Calculated properties

fcc Cu Σ3(112)[1-10] symmetrical tilt grain boundary with F solute, substituting for Cu 2.5 Å from the boundary plane, one solute atom per 0.63 nm²
functional: r2SCAN meta-GGA
remark: this method missed its lab check
segregation energy from substitutional solution in bulk copper (negative when the solute is bound): -0.37 eV